HSE06 run on Si₂CN₄ in Aea2, Ta on the C site (remark: spin-orbit coupling matters here, and is left out; less sure for a partly filled d or f shell; the host's gap may be too narrow; this method missed its lab check) finished: double donor level (2+/1+) above Ev = 0.58 eV, double donor level (2+/1+) below Ec = 5.20 eV, transition level (1+/1-) above Ev = 3.22 eV, transition level (1+/1-) below Ec = 2.56 eV
r2SCAN run on ZnS in the cubic F-43m structure with 3.12% of the S atoms replaced by Cl (8.0×10²⁰ cm⁻³), periodically doped with neutral impurities, r2SCAN cell parameters from before doping, excluding SOC (remark: the same calculation in HSE06 missed its lab check) finished: calculated carrier-induced bandgap shift at matched electron density (undoped host, uniform neutralising background) = -0.018 eV
ωB97M-V/SMD//B3LYP-D4 run on second intermediate in the aqueous cleavage of the Ge-Ge bond of Ge(GeH3)(OH)2-GeH3 (a cluster model of germanium) by HF2⁻, 3 further explicit waters, etchant at 1 mol/L, associative path; at this point: with the bond broken and a new group on the center finished: IAO partial charge of the central Ge = 1.38 e, IAO charge on the leaving Ge = -0.38 e, WBI of the newly formed Ge–F bond = 0.60
RPBE//rev-vdW-DF2 run on Rh(100) with adsorbed cyclo-C(CO)CHCHCHCH (remark: the same calculation in rev-vdW-DF2 missed its lab check on binding energies) finished: adsorption free energy in the harmonic approximation at 200 °C and 10 Pa = -0.86 eV, adsorption free energy in the harmonic approximation at 300 °C and 10 Pa = -0.56 eV, adsorption free energy in the harmonic approximation at 400 °C and 10 Pa = -0.28 eV
HSE06 run on Si(001)/SiO₂/HfO₂ stack, O atom (bonded to 1 Si at 1.56 Å and 1 Hf at 2.01 Å with an angle of 126°; 5.9 Å from the defect's centre; 0.1 Å into the amorphous HfO2 from the SiO2/HfO2 interface nearest the channel's upper face) at an O vacancy (charge 0; 0.9 Å into the amorphous SiO2 from the SiO2/HfO2 interface nearest the channel's upper face) in a stack (remark: one small model of the interface; includes a wider rearrangement of the stack; its carriers may lie in a trap of the stack's own; atoms move off their sites; a lower structure may be missing) finished: O IAO charge (ground state) = -0.86 e
HSE06 on r2SCAN+rVV10 geometries run on Sr/Ge co-doped zinc-blende GaN (4.17% Sr and 4.17% Ge, as fractions of cation sites), stress-free, Ga₄₄Sr₂Ge₂N₄₈ SQS supercell, one configuration (remark: not checked against measurements) finished: VBM position with the wurtzite VBM as zero, anion-aligned = 0.48 eV, shift of the conduction band minimum from its wurtzite-phase value, referenced to the anions = -0.19 eV
r2SCAN+rVV10 run on free-standing HfO₂ slab (parent phase: antipolar orthorhombic Pbca, orientation: (100), cation layers: 7), indices defined for lattice constants 10.0, 5.2, 5.0 Å, nothing adsorbed (remark: not checked against measurements) finished: interlayer spacing between cation layers 1 and 2 (numbered from the surface with the higher vacuum level) = 2.638 Å, interlayer spacing between cation layers 3 and 4 (numbered from the surface with the higher vacuum level) = 2.679 Å, interlayer spacing between cation layers 4 and 5 (numbered from the surface with the higher vacuum level) = 2.303 Å, interlayer spacing between cation layers 5 and 6 (numbered from the surface with the higher vacuum level) = 2.693 Å, interlayer spacing between cation layers 6 and 7 (numbered from the surface with the higher vacuum level) = 2.249 Å
HSE06 on r2SCAN geometries run on amorphous In-Ga-Zn oxide (In:Ga:Zn = 5:1:3), Zn atom (bonded to 4 O; 3.89 Å from the defect) at an O vacancy holding one H (charge -1; as H on metal; the missing O was bonded to 3 In and 1 Zn; nearest metals In at 1.6 Å, In at 2.0 Å, Zn at 2.1 Å, In at 2.7 Å and In at 3.4 Å) (remark: such values missed their lab check; a learned potential made the glass; it may ionize in a larger cell; metals trap two of the electrons, and in HSE06 such forms are almost never as stable as charge +1) finished: ⁶⁷Zn quadrupolar coupling constant C_Q = 18.9 MHz
HSE06 at r2SCAN's lattice run on cubic Y2O3 in Ia-3, Hf on Y's site next to interstitial H, charge 0, C1 symmetry, local vibrational mode: the highest of 3 finished: harm. freq. = 1167 cm-1
r2SCAN run on near-interface H_i at the Al₀.₂₅Ga₀.₇₅N(0001)/Al₂O₃ interface, 5.0 Å into the Al0.25Ga0.75N from interface 2, the N face, (000-1), of Al0.25Ga0.75N against Al2O3, bonded to 1 N at charge +1, bonded to 1 Al + 2 Ga at charge -1, Fermi level at the VBM of Al0.25Ga0.75N, against H2 molecules (remark: one site in one model; not checked against measurements) finished: E^f (q = +1) = -0.32 eV, E^f (q = 0) = 2.89 eV, E^f (q = -1) = 4.44 eV
a mean-field microkinetic model on RPBE//rev-vdW-DF2 (worse than guessing on published processes) run on thermal ALD of Ir on Ir(100) from Ir(acac)(CO)2, then H2, doses: 10 Pa for 2 s then 100 Pa for 10 s, with 5 s purges, acac: acetylacetonate (remark: this model missed its lab check; the model has no sink for the precursor's carbon, so any that stays limits growth; no growth of Ir, with solid C favoured; that may be false, as this functional puts deposition too far uphill) finished: net Ir growth per cycle at 400 °C = 0.13 atoms/nm²
LAK on r2SCAN geometries run on amorphous Ga-Zn mixed oxide with a molar Ga-to-Zn ratio of 1:5, Zn atom (bonded to 4 O; 3.10 Å from the defect) at an O vacancy holding two H (charge +2; as one H on metal and a hydroxyl; the missing O was bonded to 1 Ga and 3 Zn; nearest metals Ga at 1.8 Å, Zn at 1.9 Å, Zn at 2.5 Å, Ga at 3.2 Å and Zn at 3.2 Å) (remark: such values missed their lab check; a learned potential made the glass) finished: ⁶⁷Zn quadrupolar coupling constant C_Q = 35.6 MHz
HSE06-D3(BJ)//r2SCAN+rVV10 run on Si₀.₅Ge₀.₅(100)(2×1) with one Cl per dimer atom, etch step (*Ge)(*GeCl)(*Si)SiCl + H(g) → Si-H-Ge, with the radical bridging the two atoms whose bond has parted (H• breaking the Si-Ge back bond, from the Si side), simulation cell with a 1.22 nm² cross-section parallel to the surface (remark: not checked against measurements; a structure isn't fully relaxed; its electronic state is in doubt; one random arrangement of the alloy) finished: reaction energy relative to the separated reactants = -0.58 eV
HSE06 on r2SCAN geometries run on amorphous Ga-Zn mixed oxide with a molar Ga-to-Zn ratio of 1:1, Zn atom (bonded to 4 O; 3.51 Å from the defect) at an O vacancy (charge 0; the missing O was bonded to 2 Ga and 1 Zn; nearest metals Ga at 1.2 Å, Ga at 1.7 Å, Zn at 2.7 Å, Ga at 3.1 Å and Zn at 3.3 Å) (remark: such values missed their lab check; a learned potential made the glass) finished: ⁶⁷Zn quadrupolar coupling constant C_Q = 17.9 MHz
ωB97X-D3(BJ) run on reactant-side complex (gas-phase silylation, MoI₄ + Si₂H₆ → Mo(SiH₃)I₃ + SiH₃I), multiplicity = 3 finished: ΔS with respect to the free reactants at 298 K and 1 bar = -125.7 J/(mol K), sum of Hirshfeld charges on the atoms of the first reactant = 0.10 e, α minus β electron population on the first reactant's atoms = 1.99
HSE06 on r2SCAN geometries run on amorphous Ga-Zn mixed oxide with a molar Ga-to-Zn ratio of 1:2, O atom (bonded to 1 Ga and 3 Zn; 3.69 Å from the defect) at an O vacancy (charge +2; the missing O was bonded to 4 Zn; nearest metals Zn at 2.4 Å, Zn at 2.5 Å, Zn at 2.7 Å, Zn at 2.8 Å and Zn at 3.2 Å) (remark: such values missed their lab check; a learned potential made the glass) finished: ¹⁷O quadrupole coupling C_Q (eQV_zz/h) = 2.73 MHz
r2SCAN with a full core hole run on amorphous In-Ga mixed oxide with a molar In-to-Ga ratio of 2:1, O atom (neighbours Ga at 1.86 Å (which has 4 O), Ga at 1.89 Å (6 O), In at 2.17 Å (6 O)), no defects, quench #8, broadening = 1 eV, energy calibrated to expt. ZnO peak (remark: not checked against measurements; a learned potential made the glass) finished: O K-edge σ_abs at peak 1 of 2 = 1.21 Mb, σ_abs at O K-edge peak 2 of 2 = 0.82 Mb
r2SCAN+rVV10 run on freestanding MoSe₂ monolayer with adsorbed OH, intact molecule, surface coverage 0.66 nm^-2 (remark: at best metastable, as a reacted form is lower in r2SCAN+rVV10) finished: adsorption-induced deformation energy of the surface = 0.02 eV, adsorbate preparation energy = 0.00 eV, interaction energy of the deformed adsorbate and surface = -0.62 eV, Ec^nl contribution to E_ads = -0.10 eV, zero-point vibrational energy difference upon adsorption = 0.09 eV, highest adsorbate harmonic frequency = 3734 cm-1
RPBE at r2SCAN's lattice run on alpha-Al₂O₃, Cl on the O site, charge +1, C2 symmetry, atom: the defect's Cl, with 4 Al and 2 O as neighbours finished: Einstein wavenumber ν̃_E in the stiffest direction with the remaining atoms held fixed = 483 cm-1
r2SCAN+rVV10 run on (001) SrTiO₃/CaTiO₃ perovskite SL, 3 and 1 cation planes in turn, stress-free, space group Pmc21 (remark: not checked against measurements) finished: average bond length at the Sr sites = 2.709 Å, d_min of Sr bonds = 2.480 Å, effective coordination number of Sr = 10.9, maximum deviation of strontium from its ideal crystallographic position = 0.02 Å, average bond length at the Ca sites = 2.541 Å, d_min of Ca bonds = 2.429 Å
r2SCAN+rVV10 run on bare InP(110), O atom (bonded to 2 H, and to In of the surface) of intact adsorbed H2O, coverage 0.68 per nm² finished: d(O–H) = 0.98 Å, O–In bond length to the surface = 2.35 Å, height above the topmost non-hydrogen atom of the adsorbate-free surface = 1.1 Å
r2SCAN on r2SCAN+rVV10 geometries run on bare Mo(110), intact adsorbed HCHO, coverage 0.89 per nm² finished: work function of the adsorbate-covered surface = 4.44 eV
PBEsol with a finer k-mesh on r2SCAN+rVV10 geometries run on a shorted capacitor of polar (Pca21) Hf0.5Zr0.5O2 (001) between Mo(110) electrodes, 8 cation planes thick, ordered alloy, bcc Mo strained to fit the film, abrupt single-domain model, polarization counted from cubic fluorite, with 1/2 O added for each outermost cation at its top interface, at the top electrode (remark: the same calculation in r2SCAN+rVV10 missed its lab check; includes any change in the interface's bonding) finished: ferroelectric modulation of the electron barrier height (polarisation away from minus towards the electrode) = -0.20 eV
LAK on r2SCAN geometries run on amorphous multicomponent oxide with In, Ga and Zn cations in a mole ratio of 3:2:1, In atom (bonded to 6 O; 3.66 Å from the defect) at interstitial H (charge +1; as a hydroxyl; nearest metals Ga at 2.4 Å, In at 2.6 Å, Ga at 2.7 Å, Ga at 2.7 Å and In at 3.2 Å) (remark: such values missed their lab check, which had only other elements; a learned potential made the glass) finished: C_Q(¹¹⁵In) = -165 MHz